Computed values

crystal; space group; functional; remark; enthalpy of mixing ΔH_mix from the Cmc21 end members HCoO2 and HAlO2 [meV atom⁻¹]
H2AlCoO4; Cm, monoclinic; DFT-LDA; doubtful: it includes the strain energy of another functional's geometry; 6.539